First-principles data

Formula & Symmetry & Theory & Remark & Total magnetic moment per atom [Bohr magnetons per atom] \\
\hline
Sc3Ru2Si3 & Cmcm & r²SCAN & - & 0.00 \\
Ag$_{31}$AuO$_{32}$S$_{8}$Te$_{8}$ & R3, no. 146 & r2SCANh & - & 0.00 \\
Ge$_{2}$MgTe$_{5}$Zn & P3m1, no. 156 & r2SCAN+rVV10 & - & 0.00 \\
O$_{48}$RuSn$_{16}$TaZr$_{6}$ & P$\bar{3}$1m, no. 162 & r²SCAN & - & 0.07 \\
AuS$_{2}$Tl & Pmmm, no. 47 & HSE06 & - & 0.00 \\
Ni15O16 & I4/mmm & r2SCAN+U & - & 0.00 \\
tetragonal O$_{3}$SrTi & I4/mcm, no. 140 & HSEsol & - & 0.00 \\
BiO$_{3}$Sc & C2/c, no. 15 & r²SCAN & - & 0.00 \\
KBa2SbS5 & I4/mcm & r2SCAN+rVV10 & - & 0.00 \\
KBa$_{4}$C$_{12}$H$_{8}$ & P3m1, no. 156 & r2SCAN+rVV10 & - & 0.00 \\
Cl$_{14}$Mg$_{9}$S$_{8}$ & P$\bar{1}$, no. 2 & r²SCAN & - & 0.00 \\
double perovskite Ba2YBiO6 & Fm-3m & r2SCAN+rVV10 & - & 0.00 \\
Hf$_{8}$PdTl$_{2}$Zn$_{2}$ & I4/mmm, no. 139 & r²SCAN & - & 0.00 \\
K$_{2}$NiO$_{10}$P$_{2}$W & P4$_{1}$2$_{1}$2, no. 92 & r2SCAN+U & the magnetic order is undecided & 0.12 \\
C$_{16}$Ga$_{5}$SnTa$_{22}$Tl & P3m1, no. 156 & r²SCAN & - & 0.00 \\
Fe2Ge & P-3m1 & r²SCAN & - & 1.59 \\